{"formula": "BaFeRhP2", "sg": "I-4m2", "xc": "r2SCAN+rVV10", "electronic density of states near the Fermi level (within about 0.4 eV) [states/eV per atom]": 0.437}
{"formula": "HfTiAuCu", "sg": "P4mm", "case": "Co-for-Cu substitution, 25% Co", "xc": "AM05", "electronic density of states near the Fermi level (within about 0.4 eV) [states/eV per atom]": 0.732}
{"formula": "MgRuO4", "sg": "Pnc2", "xc": "DFT-HSE06", "electronic density of states near the Fermi level (within about 0.4 eV) [states/eV per atom]": 0.232}
{"formula": "Ti2CdC MAX phase", "case": "neutral O interstitial, 32-atom cell", "xc": "DFT-r2SCAN", "electronic density of states near the Fermi level (within about 0.4 eV) [states/eV per atom]": 0.553}
{"formula": "alpha-Sr2VO4", "xc": "DFT-r2SCAN", "electronic density of states near the Fermi level (within about 0.4 eV) [states/eV per atom]": 0.266, "electron spin polarization in an energy window around E_F [%]": 94.86, "maximum site-projected spin moment [μ_B]": 0.858}
{"formula": "BaNb7O9", "sg": "P4/mmm", "case": "Cl-for-O substitution (site 1 of 4), 1 in 18", "xc": "r2SCAN+rVV10", "electronic density of states near the Fermi level (within about 0.4 eV) [states/eV per atom]": 0.244}
{"formula": "nickel monoaluminide", "sg": "P3m1", "xc": "WC", "electronic density of states near the Fermi level (within about 0.4 eV) [states/eV per atom]": 0.668}
{"formula": "TaSn2", "sg": "I4/mcm", "case": "neutral missing Ta atom, 24-atom cell", "xc": "DFT-r2SCAN", "electronic density of states near the Fermi level (within about 0.4 eV) [states/eV per atom]": 0.566}
{"formula": "Hf2Zr2P3O", "sg": "Cmmm", "xc": "GAM", "electronic density of states near the Fermi level (within about 0.4 eV) [states/eV per atom]": 0.531}
{"formula": "1T-titanium(IV) telluride", "case": "Sc-for-Ti substitution, 1 in 9", "xc": "r2SCAN+D3(BJ)", "electronic density of states near the Fermi level (within about 0.4 eV) [states/eV per atom]": 0.373}
{"formula": "HfCuZn", "sg": "P-6m2", "case": "neutral Cu-on-Hf antisite, 36-atom cell", "xc": "DFT-HSE06", "electronic density of states near the Fermi level (within about 0.4 eV) [states/eV per atom]": 0.541}
{"formula": "MoRu2Ni2", "sg": "Fmm2", "xc": "DFT (LDA)", "electronic density of states near the Fermi level (within about 0.4 eV) [states/eV per atom]": 1.249}
{"formula": "BaAg2BiP", "sg": "P4/nmm", "xc": "mBEEF", "electronic density of states near the Fermi level (within about 0.4 eV) [states/eV per atom]": 0.236}
{"formula": "TaNb2WS8", "sg": "P-6m2", "case": "P-for-S substitution (site 3 of 4), 1 in 32", "xc": "optB88-vdW", "remark": "doubtful: the cells may differ in a second way, such as a distortion that only some of them made, so their differences needn't come from the stated change", "electronic density of states near the Fermi level (within about 0.4 eV) [states/eV per atom]": 0.517}
{"formula": "Ca5Zn2Sb", "sg": "Fmmm", "xc": "r2SCAN+SOC", "electronic density of states near the Fermi level (within about 0.4 eV) [states/eV per atom]": 0.823}
{"formula": "In8N5P3", "sg": "Pm", "xc": "r2SCAN+SOC", "electronic density of states near the Fermi level (within about 0.4 eV) [states/eV per atom]": 0.064}
{"formula": "Ti4ZnGa11", "sg": "P4mm", "case": "Hf substituting for Ti (site 2 of 4), 25% Hf", "xc": "r2SCAN-L", "electronic density of states near the Fermi level (within about 0.4 eV) [states/eV per atom]": 0.292}
{"formula": "WPd12In3", "sg": "P4/mmm", "case": "neutral missing Pd atom (site 4 of 5), 32-atom cell", "xc": "DFT-HSE06", "electronic density of states near the Fermi level (within about 0.4 eV) [states/eV per atom]": 0.318}
{"formula": "Ba2AuSb", "sg": "P4/mmm", "case": "neutral missing Au atom, 32-atom cell", "xc": "vdW-DF2", "electronic density of states near the Fermi level (within about 0.4 eV) [states/eV per atom]": 0.401}
{"formula": "TiTaAlC", "sg": "P-6m2", "case": "V substituting for Ti, 1 in 8", "xc": "DFT-HSE06", "electronic density of states near the Fermi level (within about 0.4 eV) [states/eV per atom]": 0.269}
{"formula": "Pt2In3", "sg": "P-3m1", "case": "Cd-for-In substitution (11-fold site), 1 in 18", "xc": "DFT-r2SCAN", "electronic density of states near the Fermi level (within about 0.4 eV) [states/eV per atom]": 0.231}
{"formula": "TiNbWAl", "sg": "F-43m", "case": "neutral W-on-Ti antisite, 32-atom cell", "xc": "DFT-HSE06", "electronic density of states near the Fermi level (within about 0.4 eV) [states/eV per atom]": 0.543}
{"formula": "Ni3In", "sg": "P6_3/mmc", "case": "Au-for-Ni substitution, 1 in 18", "xc": "MS1", "electronic density of states near the Fermi level (within about 0.4 eV) [states/eV per atom]": 0.626, "maximum site-projected spin moment [μ_B]": 0.522}
{"formula": "MgLaCu", "sg": "P-62m", "xc": "DFT-HSE06", "electronic density of states near the Fermi level (within about 0.4 eV) [states/eV per atom]": 0.743}